Computed values

Within r2SCAN+rVV10, Tl2LaPuSe4 in P2/m, #10 is found to have a theoretical band gap of 0.9 eV. Within r²SCAN, SrYF5 in P4/mmm is found to have a theoretical band gap of 7.1 eV.